DFT results

With PET-MAD-S 1.6 (machine-learned potential), we obtain for orthorhombic Y5PAs4 (space group Immm) an E_f of -1.84 eV atom⁻¹.

Calculations on orthorhombic intermetallic Ti2Ta3Nb3 (space group Immm) with SevenNet-0 (machine-learned potential) yield an E_f of 0.00 eV atom⁻¹.

With SCAN, we obtain for tetragonal barium hafnium selenide (Ba2HfSe4) (space group I4/mmm) (remark: doubtful: it includes the strain energy of another functional's geometry) an E_f of -1.99 eV atom⁻¹.

With SCAN, we obtain for MnNiGe4 (space group P4/mmm) (remark: doubtful: it includes the strain energy of another functional's geometry) an E_f of -0.04 eV atom⁻¹.

With PET-OMat-S (machine-learned potential), we obtain for trigonal intermetallic Co7Pd2 (space group P-31m) an E_f of 0.07 eV atom⁻¹.

Calculations on monoclinic Bi2Ge2S7 (space group C2/m) with MACE-MPA-0 (machine-learned potential) yield an E_f of -0.18 eV atom⁻¹.

Calculations on tetragonal Ca2MgAsN (space group P4/mmm) with PBEsol yield an E_f of -1.04 eV atom⁻¹.

With HSE06, we obtain for monoclinic intermetallic Sc3CuPd (space group P2/m) an E_f of -0.44 eV atom⁻¹.

Calculations on trigonal barium lead tin oxide (Ba3PbSn2O9) (space group P-3m1) with r2SCAN yield an E_f of -2.31 eV atom⁻¹.

Calculations on L12 TaRh3 (space group Pm-3m) with WC yield an E_f of -0.61 eV atom⁻¹.

Calculations on monoclinic Sn3Sb2Se3Te3 (space group C2/m) with MACE-MPA-0 (machine-learned potential) yield an E_f of -0.24 eV atom⁻¹.

Calculations on monoclinic barium yttrium lithium telluride (BaYLiTe3) (space group P2_1/m) with r2SCAN yield an E_f of -1.74 eV atom⁻¹.

With WC, we obtain for trigonal Sn4GePb3 (space group P3m1) (remark: doubtful: it includes the strain energy of another functional's geometry) an E_f of 0.19 eV atom⁻¹.

Calculations on monoclinic tantalum nickel arsenide (Ta2NiAs) (space group P2_1/m) with r2SCAN yield an E_f of -0.45 eV atom⁻¹.

Calculations on rhombohedral ruthenium telluride (Ru3Te2) (space group R32) with PET-OMat-S (machine-learned potential) yield an E_f of 0.35 eV atom⁻¹.

With MACE-MPA-0 (machine-learned potential), we obtain for CdZr3S (space group Cmcm) an E_f of -0.70 eV atom⁻¹.

With r2SCAN, we obtain for CdMnGe (space group P4/nmm) an E_f of -0.03 eV atom⁻¹.

Calculations on cubic intermetallic PdZn7 (space group Fm-3m) with SevenNet-0 (machine-learned potential) yield an E_f of -0.18 eV atom⁻¹.

With LDA, we obtain for Ag2CuSn (space group Fm-3m) an E_f of 0.10 eV atom⁻¹.

Calculations on trigonal platinum germanide (PtGe4) (space group P3_121) with OFR2 (remark: doubtful: it includes the strain energy of another functional's geometry) yield an E_f of -0.10 eV atom⁻¹.

Calculations on tetragonal intermetallic MgSc3Pt2 (space group P4/mmm) with r2SCAN yield an E_f of -0.93 eV atom⁻¹.

With AM05, we obtain for tetragonal cesium lithium chloride (CsLi2Cl3) (space group P-4m2) an E_f of -1.96 eV atom⁻¹.

Calculations on HfZr2Pt4Ge4 (space group Immm) with BEEF-vdW (remark: doubtful: it includes the strain energy of another functional's geometry) yield an E_f of -0.68 eV atom⁻¹.

Calculations on rhombohedral GeSi6C6Sn (space group R3m) with MACE-MPA-0 (machine-learned potential) yield an E_f of 0.10 eV atom⁻¹.